First-principles data

When the gas-phase DEA reaction MoBr2(CO) + e⁻ → MoBr(CO) + Br⁻ is calculated with PBE0-D3(BJ)//ωB97X-D3(BJ) (remark: not checked against measurements), the thermochemical onset at 0 K is -0.27 eV.
We ran ωB97M-V//ωB97X-D3(BJ) on ion-pair production in the gas phase (e + SiFBr2 → SiBr2⁺ + F⁻ + e) (remark: not checked against measurements) and found that its thermochemical onset at 0 K is 10.44 eV.
We ran CCSD(T)//ωB97X-D3(BJ) on the gas-phase ion-pair formation e⁻ + SeH(OtBu) → SeH⁻ + OtBu⁺ (rearranged) + e⁻ (remark: not checked against measurements) and found that its thermochemical onset at 0 K is 6.07 eV.
When the gas-phase EI fragmentation MgBr2 + e⁻ → [MgBr]⁺ + Br + 2e⁻ is calculated with ωB97M-V//ωB97X-D3(BJ) (remark: not checked against measurements), the thermochemical onset at 0 K is 11.62 eV.
When the gas-phase ion-pair formation e⁻ + HiPr-amd → CH3CHNHC(CH3)NCH(CH3)2⁺ + CH3⁻ + e⁻ (parent molecule: N,N'-diisopropylacetamidine) is calculated with B2GP-PLYP-D3(BJ)//ωB97X-D3(BJ) (remark: not checked against measurements), the thermochemical onset at 0 K is 8.90 eV.
We ran PBE0-D3(BJ)//ωB97X-D3(BJ) on the gas-phase ion-pair formation e⁻ + Ru(EtCp)Me(CO)2 → RuMe(CO)2⁺ + EtCp⁻ + e⁻ (remark: not checked against measurements) and found that its thermochemical onset at 0 K is 9.68 eV.
When the H-loss channel forming SbHI⁻ in DEA to gaseous SbH2I is calculated with CCSD(T)//ωB97X-D3(BJ) (remark: not checked against measurements), the thermochemical onset at 0 K is 0.85 eV.
When the gas-phase dissociative ionization e⁻ + SnH(NH2)3 → Sn(NH2)3 + H⁺ + 2 e⁻ is calculated with r²SCAN-D4//ωB97X-D3(BJ) (remark: not checked against measurements), the thermochemical onset at 0 K is 16.34 eV.